formula, symmetry, functional, remark, formation energy from the elements [eV atom⁻¹]
tetragonal ordered Hf0.25Zr0.5Ti0.25O2, "I4/mmm, no. 139", MACE-MPA-0 (machine-learned potential), -, -3.3
monoclinic Pt4Sc3Zn2, "C2/m, no. 12", PET-OMat-S (machine-learned potential), -, -1.0
monoclinic Ge4Ir7Ni, "C2/m, no. 12", optB88-vdW, doubtful: it includes the strain energy of another functional's geometry, 0.0
orthorhombic Cr5Mn, "Cmmm, no. 65", DFT (r2SCAN), "doubtful: a missing or small moment may come from starting with too little spin, or none", 0.3
Sc2Cu, I4/mmm, PET-OMat-S (machine-learned potential), -, -0.1
trigonal CoH6RbZn, "P312, no. 149", DFT (r2SCAN), -, -0.2
orthorhombic CdMnPdTi, "Pmmm, no. 47", DFT (PBEsol), doubtful, -0.1
trigonal As4In8N3Sb, "P3m1, no. 156", DFT (PBEsol), -, 0.1
Ir2GeSi, P4/nmm, DFT (PBEsol), -, -0.3
rhombohedral CoRu3Sc2, "R-3m, no. 166", hybrid DFT (HSE06), doubtful: it includes the strain energy of another functional's geometry, -0.4
tetragonal Nb5W, "P4/mmm, no. 123", hybrid DFT (HSE06), doubtful: it includes the strain energy of another functional's geometry, 0.0
rhombohedral SbScSeTe2, "R-3m, no. 166", PET-OMat-S (machine-learned potential), doubtful: it includes the strain energy of another functional's geometry, -0.7